Q: What does r2SCAN give for Ag₄C₂S₃O₃ (space group Pm)?
A: The mean O NN distance is 1.239 Å and the mean S NN distance is 1.792 Å.

Q: What does r2SCAN give for LaAuS₂O (space group P2₁)?
A: The mean O NN distance is 2.059 Å and the mean S NN distance is 2.329 Å.